Crystal	Symmetry	Method	Result
B6P	R-3m, #166	r²SCAN	cell volume per atom 8.7 Å3/atom
LaHfNbO5	P42/m, #84	r²SCAN	formation enthalpy -3.15 eV per atom
Ta2SbO7	Cc, #9	r2SCAN+rVV10	formation enthalpy -2.65 eV per atom
Zn2SnSb2Te (01-12)	P3m1, #156	r2SCAN+rVV10	surface energy per unit area 0.55 J m-2